* Hf6Mn3NiIr2 (Immm): DFT-LDA (remark: doubtful: it includes the strain energy of another functional's geometry) mixing enthalpy with respect to Fm-3m Hf2MnIr and Fm-3m Hf2MnNi 14.20 meV per atom